Computed values

## PdCo<sub>2</sub>Pt<sub>3</sub>Ni<sub>2</sub> (space group P4mm)
r2SCAN meta-GGA results
remark: doubtful: it includes the strain energy of another functional's geometry
energy of formation: -0.10 eV/atom

## Fe<sub>2</sub>CoPd (space group P-6m2)
rSCAN results
remark: doubtful: it includes the strain energy of another functional's geometry
energy of formation: 0.08 eV/atom

## V<sub>2</sub>O<sub>3</sub> (space group R-3m)
DFT (PBE) results
energy of formation: -2.02 eV/atom
expt.: V2O3 (R-3c): formation enthalpy = -299.4 kcal/mol (298 K)

## Lu2FeGa8 (space group P4/mmm)
DFT (PBE) results
energy of formation: -0.41 eV/atom

## hexagonal epsilon-NbN, started as P63/mmc
DFT (PBEsol) results
energy of formation: -1.37 eV/atom
expt.: NbN (phase not stated): formation enthalpy = -236.4 kJ/mol (298.15 K)

## ordered SnSe<sub>0.2</sub>Te<sub>0.8</sub> (space group C2/m)
DFT (PBE) results
energy of formation: -0.31 eV/atom

## GaBP<sub>2</sub> (space group P-4m2)
SevenNet-0 (machine-learned potential) results
energy of formation: -0.26 eV/atom

## Sb<sub>2</sub>PAs (space group R3m)
DFT (PBE) results
energy of formation: 0.19 eV/atom

## SnTi3O8 (space group P3m1)
r2SCAN meta-GGA results
remark: doubtful: it includes the strain energy of another functional's geometry
energy of formation: -2.75 eV/atom

## Nb<sub>2</sub>Ni<sub>3</sub>Ga (space group P6<sub>3</sub>/mmc)
DFT (PBE) results
energy of formation: -0.30 eV/atom

## AlTiCN (space group P4/mmm)
LAK results
remark: doubtful: it includes the strain energy of another functional's geometry
energy of formation: -0.97 eV/atom

## CoAl<sub>5</sub> (space group P2/m)
PET-OMat-S (machine-learned potential) results
energy of formation: -0.12 eV/atom

## GeCSe4 (space group C2)
DFT (PBE) results
energy of formation: 0.28 eV/atom

## Sr<sub>3</sub>Ti<sub>2</sub>SnO<sub>9</sub> (space group P4/mmm)
AM05 results
remark: doubtful: it includes the strain energy of another functional's geometry
energy of formation: -3.00 eV/atom

## Sr<sub>2</sub>TiZrO<sub>6</sub> (space group P4/mmm)
DFT (PBEsol) results
energy of formation: -3.31 eV/atom

## Pb<sub>2</sub>TiSnO<sub>6</sub> (space group P4mm)
DFT (PBEsol) results
remark: doubtful: it includes the strain energy of another functional's geometry
energy of formation: -1.91 eV/atom